| crystal | space group | case | theory | remark | γ_surf [J m⁻²] |
|---|---|---|---|---|---|
| Pd3Fe5(100) surface | C2/m | - | r2SCAN | - | 1.91 |
| GaFe8(10-12) surface | P-3m1 | - | r2SCAN | - | 2.28 |
| Sn2GaNi20B6(111) surface | Fm-3m | no spin | r2SCAN | - | 2.05 |
| Na2As7Te12(132) surface | C2/m | - | r2SCAN | perhaps lowered by a distortion | 0.09 |
| UTh3C4(201) surface | Cmmm | - | PBEsol | - | 1.15 |
| RhSr2H6(331) surface | Fm-3m | - | r2SCAN | - | 0.68 |
| TiAlSbO6(113) surface | Pnc2 | - | r2SCAN | - | 1.43 |
| ZrPd6Zn | P4/mmm | (101) surface | r2SCAN | - | 1.79 |
| Ca15MgSe16O48(100) surface | P1 | - | r2SCAN | - | 0.24 |
| In2AuPdRh(112) surface | P2/m | - | r²SCAN+rVV10 | - | 1.25 |
| AlSi10C12P(10-10) surface | P3 | - | r2SCAN | - | 2.99 |
| PbTaZr2LuC3(0001) surface | P6_3mc | - | r2SCAN | - | 1.37 |
| TlPSeS2 | Immm | (011) surface | r²SCAN+rVV10 | - | 0.23 |
| Co15Ge4Si26(001) surface | C2/m | no spin | r2SCAN | - | 1.10 |
| NbLiSeS(0001) surface | R3m | - | r²SCAN+rVV10 | may be polar | 0.79 |
| RuSO4(221) surface | Cmcm | - | r2SCAN | may be polar | 0.49 |